Calculations on orthorhombic WNiY2O7 [Imma] with r²SCAN yield a ΔE_f of -2.80 eV/atom.

Calculations on hexagonal discandium carbide [P63mc] with r²SCAN+rVV10 yield a ΔE_f of -0.57 eV/atom.

Calculations on hexagonal Cu2La [P6/mmm] with r²SCAN yield a ΔE_f of -0.20 eV/atom.

With r²SCAN, we obtain for orthorhombic V2ThO6 [Cmmm] a ΔE_f of -3.11 eV/atom.

Calculations on orthorhombic Mo3Se2S4 [Cmcm] with r²SCAN yield a ΔE_f of -0.90 eV/atom.

Calculations on cubic potassium fluoborate [F-43m] with PBE yield a ΔE_f of -2.98 eV/atom. In experiments on KBF4 (Pnma), the formation enthalpy is -1882 kJ/mol (298 K).

With r²SCAN, we obtain for SrCo2O6 [P-31m] a ΔE_f of -1.43 eV/atom.

With r²SCAN, we obtain for monoclinic Zr5S9Cl2 [C2/m] a ΔE_f of -1.80 eV/atom.

With r²SCAN+U, we obtain for trigonal CoBa2O4 [P-3m1] a ΔE_f of -2.13 eV/atom.

Calculations on tetragonal Pt2IrTmB [P4mm] with PBE yield a ΔE_f of -0.76 eV/atom.

With r²SCAN+U, we obtain for Cs2FeO4 [Pnma] a ΔE_f of -1.42 eV/atom.

With r²SCAN, we obtain for hexagonal BiIn2Au3 [P63mc] a ΔE_f of -0.14 eV/atom.

Calculations on triclinic Ni2K2Cs4O7 [P-1] with r²SCAN+rVV10 yield a ΔE_f of -1.30 eV/atom.

With r²SCAN, we obtain for tetragonal Al2Zn2Eu [I4/mmm] a ΔE_f of -0.40 eV/atom.

Calculations on Nowotny–Juza lithium zinc phosphide with r²SCAN+rVV10 yield a ΔE_f of -0.64 eV/atom.

With r²SCAN+rVV10, we obtain for SnTa2WS6 [P6322] a ΔE_f of -1.03 eV/atom.

With r²SCAN, we obtain for Np2In5Sn [P4/mmm] a ΔE_f of -0.39 eV/atom.

Calculations on orthorhombic titanium(III) oxybromide [Pmmn] with r²SCAN yield a ΔE_f of -2.40 eV/atom.

Calculations on tetragonal AgKF2 [P4/mmm] with r²SCAN+rVV10 yield a ΔE_f of -2.03 eV/atom.

Calculations on tetragonal SrBaS2 [P4/nmm] with r²SCAN+rVV10 yield a ΔE_f of -2.44 eV/atom.

With PBE, we obtain for hexagonal PdTiGe [P-62m] a ΔE_f of -0.68 eV/atom.

With r²SCAN+rVV10, we obtain for vacancy-ordered double perovskite cesium hexaiodohafnate a ΔE_f of -1.46 eV/atom.

Calculations on monoclinic Fe2Na3S4 [C2/c] with r²SCAN yield a ΔE_f of -1.05 eV/atom.

Calculations on Na4Pb3O8 [R-3m] with r²SCAN yield a ΔE_f of -1.30 eV/atom.